Calculated properties

Calculations on a C atom (bonded to 3 H and C) of intact adsorbed acetic acid on hydroxylated monoclinic HfO2(-111), with 2.3 terminal OH, 2.3 bridging OH and 2.3 H2O per nm² (coverage 0.76 per nm²) with r2SCAN+rVV10 (remark: at best metastable, as a reacted form is lower) yield a bond distance R(C–H) of 1.09 Å, a d_C-C of 1.49 Å and a perpendicular height above the outermost heavy atom of the adsorbate-free substrate of 2.5 Å.

With r2SCAN+rVV10, we obtain for a C atom (in C10H10LaO3; bonded to H and 2 C; C-C 1.38 to 1.49 Å) of the adsorbed product of the step O-La(C5H5)2* + O3 → O-La(C5H5)(C5H5O3)* (earlier: LaCp3 binds at O-H and loses Cp as CpH) on α-cristobalite SiO2(101) with 4.9 single silanols per nm² (coverage 0.61 per nm²) (remark: the product may have lower forms) a bond distance R(C–H) of 1.08 Å and a perpendicular height above the outermost heavy atom of the adsorbate-free substrate of 2.0 Å.

Calculations on a C atom (bonded to H and 3 F) of intact adsorbed CHF3 on bare, distorted (100) surface of cubic TaN (coverage 0.65 per nm²) with r2SCAN+rVV10 (remark: the thin slab distorts; the surface is metastable, as it has a lower form) yield a bond distance R(C–H) of 1.09 Å, a d_min(C–F) of 1.32 Å, a longest C–F bond of 1.38 Å and a perpendicular height above the outermost heavy atom of the adsorbate-free substrate of 2.7 Å.